Simulation summary

Task: estimate the DFT (r2SCAN) result for La₂Ni₄Ge₃Sb (space group P4̄m2).
Answer: formation energy from the elements -0.7 eV atom⁻¹